Computed values

When Ti3MoIn2 (space group Cmmm) is calculated with r2SCAN meta-GGA, the plasma energy is 1.64 eV, the Fermi velocity vF (rms) is 2.34 ×10⁵ m/s, the product of electrical resistivity ρ and carrier mean free path λ is 44.8 ×10⁻¹⁶ Ω m², the smallest principal plasma frequency is 1.45 eV, the maximum plasma frequency is 1.83 eV and the product of bulk resistivity and mean free path (ρ0λ) along the optimal axis is 36.8 ×10⁻¹⁶ Ω m².
When Mg4P2O (space group I4/mmm) is calculated with r2SCAN meta-GGA, the minimum magnesium–oxygen bond distance d_min is 2.01 Å and the minimum magnesium–phosphorus bond distance d_min is 2.56 Å.
We ran r²SCAN+rVV10 on CsSmS2 (space group R-3m) and found that its mh (∥ ab) is 0.71 m_0 and its hole mass parallel to the c-axis is 4.2 m_0.
When Mg30MnNbO32 (space group P4/mmm) is calculated with r²SCAN+U, the heat of formation is -2.9 eV per atom.
When Ta2Se2S (space group P21/m) is calculated with r2SCAN meta-GGA, the bulk modulus B is 84 GPa.
We ran r2SCAN meta-GGA on CuAgZnAl (space group P4mm) and found that its heat of formation is -0.1 eV per atom.
We ran r2SCAN meta-GGA on Sc2Cr3Si4 (space group P41212) and found that its PDOS(EF) of scandium 3d orbitals per eV per atom of Sc is 0.19, its PDOS(EF) of chromium 3d orbitals per eV per atom of Cr is 0.36 and its PDOS(EF) of silicon 3p orbitals per eV per atom of Si is 0.056.
We ran r2SCAN meta-GGA on Hf2Nb2C3 (space group C2/m) and found that its ε1 at 633 nm is 2.5 and its imaginary part of the dielectric function at 633 nm is 17.